According to r²SCAN+rVV10, antipolar Pbca-ZrO$_{2}$ with 12.5% of the host cations replaced by holmium and 3.12% of the oxygen sites left vacant to compensate (fully relaxed, single Zr$_{28}$Ho$_{4}$O$_{62}$ SQS) has a mean Bader net atomic charge on holmium of 2.21 e, a mean Bader net atomic charge on zirconium of 2.68 e and a mean Bader net atomic charge on oxygen of -1.35 e.